According to optB88-vdW, trigonal TiWCrC3 in P3m1, no. 156 has a density of electronic states g(E) within roughly 0.2 eV on either side of the Fermi level of 0.459 states/eV per atom, a spin polarisation of the electronic states near the Fermi level of 21.34 % and a maximum site-projected spin moment of 1.895 μ_B. At the GGA-PBEsol level, monoclinic Cu2Ga2STe3 in C2, no. 5 (-1% (001) biaxial strain) shows a volume of 24 Å³/atom.